DFT results

4H-carborundum, interstitial Ni atom (Ni(i)), 4H, q = +1, 1 unpaired spin(s), phonon–carrier scattering neglected, 1×10^20 cm⁻³ defects, averaged over directions | r2SCAN + T-matrix and Boltzmann transport (remark: this method missed its lab check on dopants that give free carriers; the defect's scattering is probably a little low; leaves out scattering by the defect's spin or reorientation; rough, as its electronic state depends on the k-points) | loss of lattice thermal conductivity (LTC) at room temperature: 63 % | defect-induced thermal resistivity at room temperature: 4.0 m K/kW
adsorbate-free In2O3(111) (bixbyite), ligand transfer O* + SOF2 → O-SOF* + F*, which hands F to a top In atom (originally bonded to 5 O), 1.78 nm² surface cell | r2SCAN+rVV10 (remark: not checked against measurements; a higher saddle may lie on the way) | ETS relative to the separated reactants: -0.15 eV | barrier height for the reverse reaction: 0.77 eV
initially clean amorphous Al2O3 with 5.4 O atoms per nm² each replaced by 2 Br, 1.11 nm² surface cell | r2SCAN+rVV10 (remark: a rebuilt layer, which a real surface needn't reach; one patch of a glass that a learned potential made; the slab may be too thin) | number of broken back bonds per cell: 12
Hf0.5Zr0.5O2 (polar orthorhombic, No. 29) doped with Sr and Ta on 3.12% and 6.25% of the cation sites respectively, zero pressure, one Zr15Hf14Ta2SrO64 SQS | r2SCAN+rVV10 | volume per cation: 33.66 Å³ | ⟨δ_polar⟩ of the anions from fluorite sites: 0.288 Å
HfSiO4 (space group I41/amd), Si on Hf's site next to a vacancy of Hf, charge 0, spin 1, about C1 symmetry, nucleus: O with 1 Si at 1.70 Å and 1 Hf at 2.37 Å, with the most spin | r2SCAN on HSE06 geometries | ¹⁷O quadrupole coupling constant: -13.1 MHz | spin density integrated over the atom's Voronoi cell: 0.798 electrons
Cu_Al substitutional defect at the NiAl(110)/Ru(0001) coincidence-lattice interface, 0.93 nm² of interface per solute atom, supercell with 8:15 surface cells, rotation angle 30°, in-plane strains in Ru of -0.2% and -2.2% | r2SCAN meta-GGA (remark: not checked against measurements; an idealized interface, with no sites tried inside the Ru) | solute binding energy at the most stable site relative to a substitutional site in bulk NiAl, negative if bound: -0.11 eV
homogeneous gas reaction of IrH(CO)3 with N2O yielding IrH(O)(CO)3 and N2 by transfer of an oxygen atom | r2SCAN-D4//ωB97X-D3(BJ) (remark: the same calculation in ωB97M-V missed its lab check on transition metals' reaction enthalpies; a species has a lower, rearranged form) | enthalpy of reaction at 298 K: -48.5 kJ/mol
zinc-blende InP (space group F-43m), Pt on In's site, charge +1, spin 1, about Cs symmetry, nucleus: P with 1 Pt at 2.32 Å and 3 In at 2.61 to 2.64 Å, 2.32 Å from the atom with the most spin | DD-PBE0 on HSE06 geometries (remark: the ground state is unsure; rough, as it's sensitive to the k-mesh; the isotropic part lacks core polarization) | isotropic hfcc a(³¹P): 14.2 MHz | ³¹P anisotropic hyperfine coupling constant b (A∥ = a + 2b): -9.04 MHz
aqueous complexation reaction [Hf(OH)6]²⁻ + C4H6O5 = [Hf(C4H3O5)(OH)3]²⁻ + 3 H2O, ligand, in any protonation state: L-malate | ωB97M-V/SMD//B3LYP-D4 with no outer waters (remark: not checked against measurements, and ωB97M-V/SMD's mean absolute error on binding constants is 9.3 log units) | logarithm of the equilibrium constant (log_10 K) at 25 °C: 24.3 | standard reaction free energy ΔG° at 25 °C: -138.5 kJ/mol
ordered Sc0.125Al0.875N (space group Cm), interstitial Pd atom (Pd(i)), atomically ordered alloy | HSE06 hybrid DFT (remark: a lower state may be missing; not converged with the cell's size; less sure for a partly filled d or f shell; a charge may not be stable; the host's gap may be too narrow; this method missed its lab check) | (0/−2) transition level above the valence band: 5.22 eV | (0/−2) transition level below the conduction band: 0.12 eV
atomic H adsorbed on Ni/Si-terminated NiSi(111) precovered with 2.6 PF3 per nm², 1.16 nm² cell | rev-vdW-DF2 | closest H(ads)–Si(surf) contact: 1.51 Å
amorphous indium gallium zinc oxide with an atomic ratio of In:Ga:Zn = 2:1:3, Ga atom (bonded to 4 O; 3.39 Å from the defect) at interstitial H (charge +1; as a hydroxyl; nearest metals Zn at 2.4 Å, In at 2.7 Å, In at 2.7 Å, Zn at 2.9 Å and Zn at 3.0 Å) | r2SCAN meta-GGA (remark: such values missed their lab check; a learned potential made the glass) | ⁷¹Ga NMR quadrupolar coupling parameter C_Q: -10.0 MHz | EFG asymmetry parameter η: 0.75